compound; system; theory; remark; result
clean Ru(0001); "reaction Hf(NEtMe)4 → C12H31HfN4* + H* (by C-H scission; Hf(NEtMe)4 = tetrakis(ethylmethylamido)hafnium) at a full inhibitor layer of butylphosphonic acid (bound by BuPO3H2 → PC4H10O3* + ½ H2; 5.7 per nm²), 10 Pa gas pressure, 1.57 nm² cell"; transition-state theory on optB88-vdW//r2SCAN+rVV10; "not checked against measurements; a structure isn't fully relaxed; a surface atom is drawn up, over an unknown barrier; from a constrained structure, not a true saddle; its electronic state is in doubt; the inhibitors move aside, over an unknown barrier; the reference layer relaxed to a lower form; with estimated vibrations"; log k (base 10, k in s⁻¹) for the surface reaction from the adsorbed state at 250 °C -72.9
amorphous Si3N4 film surface with NH2 and NH site densities of 4.3 and 4.3 nm⁻², respectively; "reaction [C2H3O2]* + Ru(chd)(CO)3 → [C2H3O2]Ru(chd)(CO)2* + CO (Ru(chd)(CO)3 = tricarbonyl(1,3-cyclohexadiene)ruthenium) at a full inhibitor layer of acetic acid (bound by AcOH + NH2* → C2H3O2* + NH3; 4.3 per nm²), less one molecule per cell,, 10 Pa gas pressure, 1.16 nm² cell"; transition-state theory on ωB97M-V//r2SCAN+rVV10; "not checked against measurements; from a constrained structure, not a true saddle; its edge-sharing tetrahedra may be unusually reactive; one patch of a glass that a learned potential made; the slab has a lower form; with estimated vibrations"; log k (base 10, k in s⁻¹) for the surface reaction from the adsorbed state at 250 °C -5.2
amorphous Al2O3 with 7.2×10¹⁴ OH/cm²; "reaction [C6H4N3]* + MoO2Cl2 → Cl* + [C6H4N3]MoO2Cl at a full inhibitor layer of benzotriazole (bound by benzotriazole + OH* → C6H4N3* + H2O; 3.6 per nm²), less one molecule per cell,, 10 Pa gas pressure, 1.11 nm² cell"; transition-state theory on rev-vdW-DF2//r2SCAN+rVV10; "not checked against measurements; from a constrained structure, not a true saddle; one patch of a glass that a learned potential made; the slab has a lower form; with estimated vibrations"; log k (base 10, k in s⁻¹) for the surface reaction from the adsorbed state at 400 °C -0.4
clean W(110); "reaction Hf(NMe2)4 → Hf(NMe2)3* + NMe2* (Hf(NMe2)4 = tetrakis(dimethylamido)hafnium) at a full inhibitor layer of ethanol (bound by EtOH → C2H5O* + ½ H2; 6.7 per nm²), 10 Pa gas pressure, 1.48 nm² cell"; transition-state theory on rev-vdW-DF2//r2SCAN+rVV10; "not checked against measurements; a higher saddle may lie on the way; the inhibitors move aside, over an unknown barrier; with estimated vibrations"; log k (base 10, k in s⁻¹) for the surface reaction from the adsorbed state at 250 °C -30.4
amorphous SiO2 with 4.1×10¹⁴ OH/cm²; "reaction O-[C4H12NSi]* + Hf(OtBu)4 → O-Hf(OtBu)3* + [C4H12NSi]OtBu (Hf(OtBu)4 = tetrakis(tert-butoxo)hafnium) at a full inhibitor layer of bis(dimethylamino)dimethylsilane (bound by SiMe2(NMe2)2 + H* → SiC4H12N* + C2H7N; 2.1 per nm²), 10 Pa gas pressure, 1.45 nm² cell"; transition-state theory on rev-vdW-DF2//r2SCAN+rVV10; "not checked against measurements; crowded by its periodic images; one patch of a glass that a learned potential made; the slab has a lower form; with estimated vibrations"; log k (base 10, k in s⁻¹) for the surface reaction from the adsorbed state at 250 °C -20.3
amorphous HfO2 with 6.7 OH per nm²; "reaction O-[C3H9Si]* + HfCp(NMe2)3 → O-Hf(C5H5)(NMe2)2* + [C3H9Si]NMe2 (HfCp(NMe2)3 = (cyclopentadienyl)tris(dimethylamido)hafnium) at a full inhibitor layer of (dimethylamino)trimethylsilane (bound by SiMe3(NMe2) + H* → SiC3H9* + C2H7N; 2.5 per nm²), less one molecule per cell,, 1.19 nm² cell, gas at 10 Pa"; transition-state theory on optB88-vdW//r2SCAN+rVV10; "not checked against measurements; from a constrained structure, not a true saddle; one patch of a glass that a learned potential made; the true top may be higher; with estimated vibrations"; log k (base 10, k in s⁻¹) for the surface reaction from the adsorbed state at 250 °C -9.8
amorphous Ta2O5 with 4.7 OH per nm²; reaction MoOCl4 → MoOCl3* + Cl* (with one of the surface's O pulled off it and onto the Mo), 1.27 nm² cell, gas at 10 Pa; transition-state theory on HSE06-D3(BJ)//r2SCAN+rVV10; "r2SCAN+rVV10 missed its lab check on sticking probabilities; a lower path may exist; includes a surface proton's move; one patch of a glass that a learned potential made; the slab has a lower form; with estimated vibrations"; log k (base 10, k in s⁻¹) for the surface reaction from the adsorbed state at 250 °C 9.5
clean Mo(110); "reaction [C6H17N2Si]* + Ru(tmm)(CO)3 → [C6H17N2Si]Ru(tmm)(CO)2* + CO (Ru(tmm)(CO)3 = tricarbonyl(trimethylenemethane)ruthenium) at a full inhibitor layer of bis(dimethylamino)dimethylsilane (bound by SiMe2(NMe2)2 → SiC6H17N2* + ½ H2; 2.0 per nm²), 10 Pa gas pressure, 1.54 nm² cell"; transition-state theory on rev-vdW-DF2//r2SCAN+rVV10; "not checked against measurements; an upper limit; from a constrained structure, not a true saddle; the true top may be higher; with estimated vibrations"; log k (base 10, k in s⁻¹) for the surface reaction from the adsorbed state at 250 °C -5.8
Si(100)-2×1 fully covered by H–Si–Si–OH dimers with the same orientation along the row; reaction Si-H* + MoO2Cl2 → Si-(MoO2Cl2·H)*, 10 Pa gas pressure, 1.18 nm² cell; transition-state theory on HSE06-D3(BJ)//r2SCAN+rVV10; "r2SCAN+rVV10 missed its lab check on sticking probabilities; with estimated vibrations"; log k (base 10, k in s⁻¹) for the surface reaction from the adsorbed state at 250 °C 3.5
clean Cu(111); "reaction [C5H7N2]* + Ru(tmm)(CO)3 → [C5H7N2]Ru(tmm)(CO)2* + CO (Ru(tmm)(CO)3 = tricarbonyl(trimethylenemethane)ruthenium) at a full inhibitor layer of 1,3-dimethylimidazol-2-ylidene (bound by IMe → C5H7N2* + ½ H2; 3.4 per nm²), less one molecule per cell,, 10 Pa gas pressure, 1.48 nm² cell"; transition-state theory on rev-vdW-DF2//r2SCAN+rVV10; "not checked against measurements; from a constrained structure, not a true saddle; with estimated vibrations"; log k (base 10, k in s⁻¹) for the surface reaction from the adsorbed state at 250 °C -18.0
Si0.5Ge0.5(100)-(2×1) slab with one Cl adsorbed on each atom of the surface dimers; reaction SiH3Me → SiH2Me* + H* (SiH3Me = methylsilane), 10 Pa gas pressure, 1.22 nm² cell; transition-state theory on rev-vdW-DF2//r2SCAN+rVV10; "this method missed its lab check on sticking probabilities; one random arrangement of the alloy; with estimated vibrations"; log k (base 10, k in s⁻¹) for the surface reaction from the adsorbed state at 250 °C -5.0
amorphous TiO2 with 4.1×10¹⁴ OH/cm²; "reaction Ru(tmm)(CO)3 → Ru(tmm)(CO)2* + CO (Ru(tmm)(CO)3 = tricarbonyl(trimethylenemethane)ruthenium) at a full inhibitor layer of ethanol (bound by EtOH + OH* → C2H5O* + H2O; 4.1 per nm²), less one molecule per cell,, 10 Pa gas pressure, 1.46 nm² cell"; transition-state theory on HSE06-D3(BJ)//r2SCAN+rVV10; "not checked against measurements; an unconfirmed saddle; one patch of a glass that a learned potential made; with estimated vibrations"; log k (base 10, k in s⁻¹) for the surface reaction from the adsorbed state at 250 °C -3.4
bare TiN(100) surface; "reaction [C5H7O2]* + Ru(dmbd)(CO)3 → [C5H7O2]Ru(dmbd)(CO)2* + CO (Ru(dmbd)(CO)3 = tricarbonyl(2,3-dimethylbutadiene)ruthenium) at a full inhibitor layer of acetylacetone (enol) (bound by Hacac → C5H7O2* + ½ H2; 3.4 per nm²), 10 Pa gas pressure, 1.78 nm² cell"; transition-state theory on optB88-vdW//r2SCAN+rVV10; "not checked against measurements; from a constrained structure, not a true saddle; its electronic state is in doubt; with estimated vibrations"; log k (base 10, k in s⁻¹) for the surface reaction from the adsorbed state at 250 °C -40.8